Compound & Symmetry & Case & Theory & Formation energy [eV per atom] \\
\hline
Rh2IrPt & P-6m2, No. 187 & - & r2SCAN & 0.0 \\
ordered SmMg3.25Cd0.75Ni & P2/m, No. 10 & - & r2SCAN & -0.2 \\
Tl2MgSe2 & P-3m1, No. 164 & - & r2SCAN+rVV10 & -0.8 \\
Mn2FeSbO6 & R3, No. 146 & - & r2SCAN+rVV10 & -1.8 \\
MnFeO(AsO4) & C2/c, No. 15 & - & PBE+U & -1.7 \\
RaIn2Te4 & I422, No. 97 & - & r2SCAN+rVV10 & -0.9 \\
La2MnFeO6 & R-3, No. 148 & - & PBE & -2.5 \\
BaLa2O4 & Fd-3m, No. 227 & no spin & r2SCAN & -3.4 \\
NdPt2Al & R-3m, No. 166 & - & PBE & -1.1 \\
Mo3Te3Br & R-3, No. 148 & - & r2SCAN+rVV10 & -0.4 \\
NaInF4 & I41/amd, No. 141 & - & HSE06 & -2.7 \\
2H-cobalt oxide hydroxide & - & - & PBE & -1.0 \\